First-principles data

We ran r2SCAN on r2SCAN+rVV10 geometries on a surface Si atom (bonded to 3 Si, and to Al of the adsorbate; 0.2 Å below the adsorbate-free surface's top heavy atom) beside intact adsorbed AlMe2(OiPr) on pristine p(2×2)-reconstructed Si(100) with buckled dimers (coverage 0.85 per nm²) (remark: at best metastable, as a reacted form is lower) and found that its ground-state Bader charge of Si is -0.28 e and its Bader charge of Si with the core hole (hole charge included) is -1.46 e.
We ran DFT-r2SCAN on Mg on Si's site next to Mg on Si's site in alpha-quartz SiO2 [P3221] (charge 0) and found that its q_Bader(Si) for one atom 4.4 Å from the defect center is 3.21 e, its q_Bader(O) for one atom 4.8 Å from the defect center is -1.64 e and its q_Bader(O) for one atom 4.9 Å from the defect center is -1.64 e.
When a Si atom (bonded to 4 O) of intact adsorbed Si(OEt)4 on bare Rh(111) surface (coverage 1.01 per nm²) is calculated with r2SCAN on r2SCAN+rVV10 geometries, the ground-state Bader charge of Si is 3.19 e.
When a surface Si atom (bonded to 4 N; 2.9 Å below the surface's top heavy atom; one of 9 alike) of (0001) face of beta-Si3N4 bearing 6.0 NH2 and 6.0 NH species per square nanometre is calculated with r2SCAN on r2SCAN+rVV10 geometries, the ground-state Bader charge of Si is 3.09 e and the Bader charge of Si with the core hole (hole charge included) is 3.09 e.